Simulation summary

| Formula | Case | Theory | Remark | ¹⁷O NMR quadrupolar coupling parameter C_Q [MHz] |
|---|---|---|---|---|
| amorphous InGaZnO4 | O atom (bonded to 1 In, 1 Ga and 1 Zn; 3.91 Å from the defect) at an O vacancy holding one H (charge -1; as H on metal; the missing O was bonded to 2 In and 1 Ga; nearest metals In at 1.9 Å, In at 2.5 Å, Ga at 3.1 Å, Ga at 3.7 Å and Ga at 3.8 Å) | HSE06 on r2SCAN geometries | such values missed their lab check; a learned potential made the glass; it may ionize in a larger cell; metals trap two of the electrons, and in HSE06 such forms are almost never as stable as charge +1 | 4.47 |